r2SCAN + transition-state theory with a kT/h prefactor run on oxygen vacancy near the a-SiO2/a-InGaZnO4 interface (model 2), 2.1 Å into the amorphous InGaZnO4 from interface 2, total charge +1, reaction: H in the O vacancy → the vacancy + H on a nearby anion (remark: one path at one site in one model; an end point may not be fully relaxed; may include a change elsewhere in the stack; the reactants have a lower arrangement; not checked against measurements) finished: log10 of the forward rate constant (s⁻¹) from the ZPE-corrected barrier at 125 °C = 0.8, log10 of the forward rate constant (s⁻¹) from the ZPE-corrected barrier at 400 °C = 6.0
RPBE + transition-state theory with a kT/h prefactor run on Si dangling bond (three C back-bonds) near the nitrided SiO2/4H-SiC(0001) and (000-1) interfaces, 0.7 Å into the 4H-SiC from interface 1, the Si face, (0001), of 4H-SiC against nitrided SiO2, total charge 0, reaction: Si• + H2O → Si-OH + H (remark: one path at one site in one model; the bonds that change differ from those named; not checked against measurements) finished: log10 of the forward rate constant (s⁻¹) from the ZPE-corrected barrier at 125 °C = 5.4, log10 of the forward rate constant (s⁻¹) from the ZPE-corrected barrier at 400 °C = 8.7, log10 k_−1 (k_−1 in s⁻¹, reverse step, ZPE-corrected) at 125 °C = 6.3, log10 k_−1 (k_−1 in s⁻¹, reverse step, ZPE-corrected) at 400 °C = 9.2